Calculated properties

formula  space group  case  method  remark  result
InAu2Bi intermetallic  Pmmn, orthorhombic  -  SOGGA  -  density of states within about 0.4 eV of the Fermi energy 0.389 states/eV per atom
HgSnSeTe  Amm2, orthorhombic  -  LDA  doubtful: it includes the strain energy of another functional's geometry  heat of formation -0.12 eV/atom
Al6MoO12 (aluminum molybdenum oxide)  R-3, rhombohedral  -  r2SCAN  doubtful  harmonic average of the effective mass of holes over crystal directions 1.018 m0
W2Si3Ge  Amm2, orthorhombic  -  r2SCAN  -  cell length a 4.585 Å; b-axis length 4.585 Å; c-axis length 7.896 Å; ρ_calc 10.50 g/cm3; mean nearest-neighbour distance 2.604 Å; shortest Ge–X distance (X in the first shell) 2.615 Å
rock salt indium monotelluride  -  uniaxially strained by +2% along [110], zero transverse strain  PBEsol  -  density of states within about 0.2 eV of the Fermi energy 0.476 states/eV per atom; Fermi-surface average of v_F 9.782 10⁵ m/s; strain energy E_s 2.502 meV/atom; tension-positive uniaxial stress 1.327 GPa
RbBiS2 (rubidium bismuth sulfide)  R3m, rhombohedral  -  RPA@r²SCAN  doubtful: it includes the strain energy of another functional's geometry  heat of formation -0.95 eV/atom
Ru2AgNiAl4 intermetallic  P4mm, tetragonal  -  HSE06  -  average volume per atom 13.6 Å3/atom
SrRu2GeAs  Fmm2, orthorhombic  Fmm2-type ordering  PET-OMAD-S (machine-learned potential)  -  transverse wave speed c_T in a polycrystalline solid 2.799 km s⁻¹; Debye temperature derived from elastic moduli 347.8 K
HgGaCl4 (mercury gallium chloride)  P-1, triclinic  under 1 GPa  HSE06+D3  -  calculated bandgap 3.87 eV
ZnCd3SeTe3  R3m, rhombohedral  -  r2SCAN  -  electron effective mass m* 0.10 m0
Cd3Zn2S2Te3  Imm2, orthorhombic  -  Stillinger-Weber (force field)  -  average volume per atom 27.6 Å3/atom
LaAgPb2Al intermetallic  I-4m2, tetragonal  in the unit cell of LaAgGa2Al  HSE06  -  calculated bandgap 0.00 eV
Si7C  Pm  at 2.5 GPa  PBEsol  -  average volume per atom 16.8 Å3/atom
CaZn5O6 (calcium zinc oxide)  P3m1, trigonal  -  MACE-MPA-0 (machine-learned potential)  without LO-TO splitting  highest-frequency Γ mode without LO–TO splitting 548 cm^-1
Ti2NiCd5 intermetallic  I4/mmm, tetragonal  -  r²SCAN+rVV10  -  density of states within about 0.2 eV of the Fermi energy 0.727 states/eV per atom
WPd8 intermetallic  I4/mmm, tetragonal  -  MACE-MPA-0 (machine-learned potential)  -  second-order elastic constant C44 94.50 GPa; ν_VRH 0.332; aggregate compressional wave velocity V_P 4.676 km s⁻¹; transverse wave speed c_T in a polycrystalline solid 2.344 km s⁻¹; Debye temperature derived from elastic moduli 314.9 K